## bare Ru(0001) versus 4H-SiC(0001), with one H on each top Si atom, initial uptake of (1-ethyl-1,4-cyclohexadiene)(ethylbenzene)ruthenium with no inhibitor, precursor at 10 Pa
transition-state theory on optB88-vdW//r2SCAN+rVV10 (no better than guessing on published processes) results
remark: r2SCAN+rVV10 missed its lab check on sticking probabilities; first steps on ideal surfaces, not a film's selectivity; this approach missed its lab check on selectivity; uptake on H-terminated SiC may be too low; uptake on Ru(0001) may be too high
log10 of the uptake rate on Ru(0001) over that on H-terminated SiC (150 °C): 13.7
log10 of the uptake rate on Ru(0001) over that on H-terminated SiC (250 °C): 11.9
log10 of the uptake rate on Ru(0001) over that on H-terminated SiC (350 °C): 10.6